Calculated properties

r2SCAN+rVV10 gives triclinic ZnAl2TeSe3 (space group #1) a mean electron effective mass of 0.26 electron masses.